Computed values

r2SCAN+U+rVV10 run on iron(II) nitrate (Pbca), (111) surface finished: surface formation energy = 0.31 J/m²